Simulation summary

crystal; symmetry; case; method; mean distance to the nearest neighbour [Å]; distance between the film's outermost nuclei [Å]; shortest distance between two atoms [Å]
PdRhHf4; Cmmm, No. 65; (100) slab, 4.6 Å slab; r2SCAN meta-GGA; 2.637; 2.269; 2.570
Ta2Mo3; R-3m; (0001) surface, 18.5 Å film; r2SCAN meta-GGA; 2.692; 17.26; 2.537